Computed values

When Hg on Hf's site in monoclinic HfO2 (space group P21/c) (net spin 1 μB at charge -3 and 0 μB at charge -4, in a metastable form at charge -4) is calculated with DFT-HSE06 (remark: one charge is never the lowest (negative U); such energies were too low in their lab check), the vertical defect-to-conduction-band transition energy, initial charge -4 is 2.67 eV.

We ran DD-r2SCAN on Au at an interstitial site (Au_{i}) in wurtzite GaN (space group No. 186) (N↑ − N↓ equivalent to 0 μB at q = +1 and 1 μB at q = 0, higher-lying local minimum at q = +1) (remark: such values missed their lab check) and found that its vertical defect-to-conduction-band transition energy, initial charge 0 is 1.46 eV and its vertical optical emission energy, defect to valence band, charge 0 before capture is 2.23 eV.

We ran DD-r2SCAN on Mg incorporated on the Hf sublattice (Mg_{Hf}) in ordered Hf0.5Zr0.5O2 (space group No. 7) (N↑ − N↓ equivalent to 1 μB at q = +1 and 0 μB at q = 0, higher-lying local minimum at q = 0) (remark: the same atoms are lower as another defect; the host also self-traps holes; such values missed their lab check) and found that its vertical absorption energy for exciting a valence band electron to the defect at charge +1 is 2.79 eV.

We ran DFT-r2SCAN on Pt incorporated on the Ga sublattice (Pt_{Ga}) in monoclinic Ga2O3 (Ga site with 6 O ligands, mean bond length 2.00 Å, net spin moment 1 μB when the charge is 0 and 0 μB when it is -1) (remark: one charge would lose its carrier to a band; such energies were too low in their lab check) and found that its vertical defect-to-conduction-band transition energy, initial charge -1 is 1.12 eV.

We ran DFT-HSE06 on Ir incorporated on the Ga sublattice (Ir_{Ga}) in GaInO4Zn (space group No. 10) (ordered cations, spin moment of 1 μB in the +1 charge state and 2 μB in the 0 charge state) (remark: such energies were too low in their lab check) and found that its vertical defect-to-conduction-band transition energy, initial charge 0 is 1.97 eV and its vertical optical emission energy, defect to valence band, charge 0 before capture is 1.05 eV.

We ran HISS on Sn on Si's site in β-Si3N4 (space group P63/m) (net spin 1 μB at charge -1 and 0 μB at charge -2) (remark: one charge is never the lowest (negative U); it has rearranged away from the named sites; such values missed their lab check) and found that its vertical defect-to-conduction-band transition energy, initial charge -2 is 4.05 eV and its vertical optical emission energy, defect to valence band, charge -2 before capture is 2.57 eV.

We ran HISS on a C interstitial (C_{i}) in 4H-CSi (space group No. 186) (N↑ − N↓ equivalent to 2 μB at q = 0 and 1 μB at q = -1, higher-lying local minimum at q = 0) (remark: such values missed their lab check) and found that its vertical defect-to-conduction-band transition energy, initial charge -1 is 2.07 eV and its vertical optical emission energy, defect to valence band, charge -1 before capture is 1.62 eV.

We ran DD-r2SCAN on P on Al's site in alpha-Al2O3 (space group R-3c) (net spin 1 μB at charge -3 and 0 μB at charge -4) (remark: one charge is never the lowest (negative U); an unsure charge correction; such values missed their lab check) and found that its vertical defect-to-conduction-band transition energy, initial charge -4 is 3.83 eV and its vertical optical emission energy, defect to valence band, charge -4 before capture is 6.32 eV.